Simulation summary

Compound & Case & Functional & Remark & Result \\
\hline
antipolar orthorhombic (Pbca) HfO2 with Al on 12.5% of the cation sites, Si on 6.25% of the cation sites and compensating vacancies on 3.12% of the O sites & stress-free, one quasi-random Hf26Al4Si2O62 cell & r2SCAN+rVV10 & - & cell volume divided by the number of cation sites 31.84 Å^3 \\
wurtzite-type GaN with lithium substituted on 16.7% and tantalum on 16.7% of the cation sites & stress-free, single Ga32Li8Ta8N48 special quasirandom structure, lowest-barrier path found without constraints for polarization reversal in 48 formula units & r2SCAN+rVV10 & - & saddle-point volume per cation site 23.92 Å^3; c/a ratio at the transition state 1.595; calculated electronic band gap (at the transition state) 0.76 eV \\
rs-ZnO with 4.17 cation% Li and 4.17 cation% Sc & 0 GPa, Zn44Li2Sc2O48 quasirandom supercell, single configuration & r2SCAN+rVV10 & - & cell volume divided by the number of cation sites 19.30 Å^3 \\
non-polar orthorhombic Hf0.5Zr0.5O2 (space group Pbcn) co-doped with 6.25 cat.% Mg and 6.25 cat.% W & 0 GPa, Hf14Zr14Mg2W2O64 quasirandom supercell, single configuration & r2SCAN+rVV10 & - & cell volume divided by the number of cation sites 36.23 Å^3 \\
antipolar orthorhombic (Pbca) HfO2 with Y on 12.5% of the cation sites and compensating vacancies on 3.12% of the O sites, with the dopants clustered on neighbouring sites & fully relaxed Hf28Y4O62 supercell & r2SCAN+rVV10 & - & cell volume divided by the number of cation sites 33.68 Å^3 \\
Ba- and Nb-codoped o-HfO2 (Pca2₁), Ba at 3.12% and Nb at 6.25% of the cation sublattice & stress-free cell, one SQS of composition Hf29Nb2BaO64, uniform +P to -P reversal, polar ↔ spacer layers & r2SCAN+rVV10 & another path to the same state is lower & saddle-point volume per cation site 35.48 Å^3; calculated electronic band gap (at the transition state) 3.69 eV \\
rock salt Al0.67Sc0.33N with As on 4.17% of the anion sites & 0 GPa, Al32Sc16N46As2 quasirandom supercell, single configuration & r2SCAN+rVV10 & - & cell volume divided by the number of cation sites 19.70 Å^3 \\
ZB AlN containing 16.7% boron and 16.7% gadolinium (cation basis) & 0 GPa, Al32B8Gd8N48 quasirandom supercell, single configuration & r2SCAN+rVV10 & - & cell volume divided by the number of cation sites 21.76 Å^3 \\
polar orthorhombic (Pca21) Hf0.5Zr0.5O2 with Lu on 6.25% of the cation sites and compensating vacancies on 1.56% of the O sites & (111) thin film, +2% epitaxial strain, one Hf15Zr15Lu2O63 SQS supercell, lowest unconstrained path found for ferroelectric switching of 32 f.u. & r2SCAN+rVV10 & - & saddle-point volume per cation site 34.18 Å^3; calculated electronic band gap (at the transition state) 4.19 eV \\
S-substituted zinc blende ZnO (8.33% of anion sites) & fully relaxed Zn48O44S4 supercell & r2SCAN+rVV10 & - & cell volume divided by the number of cation sites 24.38 Å^3 \\
wurtzite-type AlN with lithium substituted on 8.33% and vanadium on 8.33% of the cation sites & zero pressure, single Al40Li4V4N48 SQS realization, uniform (no nucleation or domain walls) switching through the layered hexagonal structure & r2SCAN+rVV10 & - & saddle-point volume per cation site 19.89 Å^3; c/a ratio at the transition state 1.322 \\
polar orthorhombic (Pca21) ZrO2 with Ba on 6.25% of the cation sites and compensating vacancies on 3.12% of the O sites & (111)-oriented film at +2% epitaxial strain, biaxial, one Zr30Ba2O62 special quasirandom structure, uniform switching through the Pbcm phase, oxygen ions passing through the cation planes & r2SCAN+rVV10 & the polar phase is strongly distorted & saddle-point volume per cation site 34.88 Å^3; calculated electronic band gap (at the transition state) 3.80 eV \\
AlN in the layered hexagonal phase constrained flat, with anion-site O at 6.25% and compensating cation vacancies at 2.08% of cation sites & clamped to the wurtzite phase's (0001) plane at 0% biaxial strain, Al47N45O3 cell & r2SCAN+rVV10 & - & cell volume divided by the number of cation sites 18.26 Å^3; lattice parameter ratio c/a 1.411; average in-plane normal stress, (σ_1 + σ_2)/2, tension positive -33.5 GPa \\
polar Pca2₁ Hf0.5Zr0.5O2 with cation-site La and anion-site H fractions of 6.25% and 3.12% respectively & σ = 0, Hf15Zr15La2O62H2 SQS (one configuration), homogeneous P reversal through Pbcm, O anions traversing the metal planes & r2SCAN+rVV10 & - & saddle-point volume per cation site 33.42 Å^3; calculated electronic band gap (at the transition state) 4.59 eV \\
Sn-doped antipolar orthorhombic Pbca ZrO2 with 6.25% of the cation sites occupied by Sn & on a (111) polar-phase template at +2% epitaxial strain, in its own energetically favored orientation, one Zr30Sn2O64 quasirandom configuration & r2SCAN+rVV10 & - & cell volume divided by the number of cation sites 34.49 Å^3; average in-plane normal stress, (σ_1 + σ_2)/2, tension positive 8.2 GPa \\
orthorhombic antipolar HfO2 (space group No. 61, Pbca) containing scandium on 6.25% of its cation sites and charge-balancing oxygen vacancies on 1.56% of its O sites & on a (001) polar-phase template at +2% epitaxial strain, in its own energetically favored orientation, one Hf30Sc2O63 quasirandom configuration & r2SCAN+rVV10 & - & cell volume divided by the number of cation sites 33.57 Å^3; average in-plane normal stress, (σ_1 + σ_2)/2, tension positive 7.2 GPa \\
Sc- and W-codoped o-Hf0.5Zr0.5O2 (Pca2₁), Sc at 12.5% and W at 6.25% of the cation sublattice & σ = 0, Hf13Zr13Sc4W2O64 SQS (one configuration), homogeneous P reversal through Pbcm, O anions traversing the metal planes & r2SCAN+rVV10 & - & saddle-point volume per cation site 32.42 Å^3; calculated electronic band gap (at the transition state) 2.42 eV \\
wz-ZnO with a cation-site Cd concentration of 8.33% & (0001) thin film, +3% epitaxial strain, one Zn44Cd4O48 SQS supercell, lowest unconstrained path found for ferroelectric switching of 48 f.u. & r2SCAN+rVV10 & - & saddle-point volume per cation site 24.60 Å^3; c/a ratio at the transition state 1.505; calculated electronic band gap (at the transition state) 1.08 eV \\
ZnS, layered hexagonal, buckling suppressed by constraint, Mg dopant on 16.7% of cation sites & 0 GPa, Zn40Mg8S48 quasirandom supercell, single configuration & r2SCAN+rVV10 & - & cell volume divided by the number of cation sites 39.40 Å^3; lattice parameter ratio c/a 1.425 \\
tetragonal (P42/nmc) Hf0.5Zr0.5O2 with La on 6.25% of the cation sites and Cl on 3.12% of the anion sites & stress-free, one quasi-random Hf15Zr15La2O62Cl2 cell & r2SCAN+rVV10 & the tetragonal cell is distorted, and is tetragonal only on average & cell volume divided by the number of cation sites 34.99 Å^3 \\
polar orthorhombic (Pca21) HfO2 with Y on 6.25% of the cation sites and compensating vacancies on 1.56% of the O sites & (111) thin film, +3% epitaxial strain, one Hf30Y2O63 SQS supercell, lowest unconstrained path found for ferroelectric switching of 32 f.u. & r2SCAN+rVV10 & - & saddle-point volume per cation site 34.38 Å^3; calculated electronic band gap (at the transition state) 4.14 eV \\
ZB ZnO containing 4.17% sodium and 4.17% aluminum (cation basis) & 0 GPa, Zn44Na2Al2O48 quasirandom supercell, single configuration & r2SCAN+rVV10 & - & cell volume divided by the number of cation sites 23.46 Å^3 \\
wurtzite-type AlN with calcium substituted on 8.33% and hafnium on 8.33% of the cation sites & ε = +3% (biaxial), (0001) film, Al40Ca4Hf4N48 SQS supercell, collective wurtzite-to-wurtzite inversion via the layered-hexagonal geometry & r2SCAN+rVV10 & - & saddle-point volume per cation site 20.70 Å^3; c/a ratio at the transition state 1.331; calculated electronic band gap (at the transition state) 2.25 eV \\
nonpolar orthorhombic Pbcn polymorph of HfO2 at an Er cation fraction of 6.25% and a compensating O-vacancy site fraction of 1.56% & on a (001) polar-phase template at -2% epitaxial strain, in its own energetically favored orientation, one Hf30Er2O63 quasirandom configuration & r2SCAN+rVV10 & - & cell volume divided by the number of cation sites 35.99 Å^3; average in-plane normal stress, (σ_1 + σ_2)/2, tension positive -3.2 GPa \\
Al- and V-codoped o-ZrO2 (Pca2₁), Al at 3.12% and V at 3.12% of the cation sublattice & 0 GPa, Zr30AlVO64 quasirandom supercell, single configuration & r2SCAN+rVV10 & - & cell volume divided by the number of cation sites 33.79 Å^3; mean polar displacement of the anions from their fluorite sites 0.245 Å \\
Sr- and Nb-codoped o-ZrO2 (Pca2₁), Sr at 3.12% and Nb at 6.25% of the cation sublattice & 0 GPa, Zr29Nb2SrO64 quasirandom supercell, single configuration & r2SCAN+rVV10 & - & cell volume divided by the number of cation sites 34.04 Å^3; mean polar displacement of the anions from their fluorite sites 0.289 Å \\
Zn0.67Mg0.33O, layered hexagonal, buckling suppressed by constraint, Sr dopant on 4.17% of cation sites & 0 GPa, Zn30Mg16Sr2O48 quasirandom supercell, single configuration & r2SCAN+rVV10 & - & cell volume divided by the number of cation sites 22.86 Å^3; lattice parameter ratio c/a 1.265 \\
polar orthorhombic (Pca21) ZrO2 with La on 3.12% of the cation sites, Sc on 3.12% of the cation sites and compensating vacancies on 1.56% of the O sites & stress-free, one quasi-random Zr30LaScO63 cell, lowest unconstrained path found for polarization reversal in 32 formula units & r2SCAN+rVV10 & - & saddle-point volume per cation site 34.26 Å^3; calculated electronic band gap (at the transition state) 4.09 eV \\
polar orthorhombic (Pca21) ZrO2 with N on 3.12% of the anion sites and compensating vacancies on 1.56% of the O sites & (111) film at 0% biaxial strain, Zr32O61N2 cell, uniform polarization reversal with the polar and spacer layers swapping roles & r2SCAN+rVV10 & - & saddle-point volume per cation site 34.07 Å^3; calculated electronic band gap (at the transition state) 3.48 eV \\
antipolar orthorhombic (Pbca) HfO2 with La on 3.12% of the cation sites and P on 3.12% of the cation sites & stress-free, one quasi-random Hf30LaPO64 cell & r2SCAN+rVV10 & - & cell volume divided by the number of cation sites 33.43 Å^3 \\
Ge- and Ce-codoped o-ZrO2 (Pca2₁), Ge at 3.12% and Ce at 3.12% of the cation sublattice & stress-free, single Zr30GeCeO64 special quasirandom structure, lowest-barrier path found without constraints for polarization reversal in 32 formula units & r2SCAN+rVV10 & - & saddle-point volume per cation site 34.23 Å^3; calculated electronic band gap (at the transition state) 2.55 eV \\
polar orthorhombic (Pca21) ZrO2 with Er on 6.25% of the cation sites and compensating vacancies on 1.56% of the O sites & (001)-oriented film at 0% epitaxial strain, biaxial, one Zr30Er2O63 special quasirandom structure, uniform switching through the Pbcm phase, oxygen ions passing through the cation planes & r2SCAN+rVV10 & 4f levels left out & saddle-point volume per cation site 33.43 Å^3; calculated electronic band gap (at the transition state) 3.59 eV \\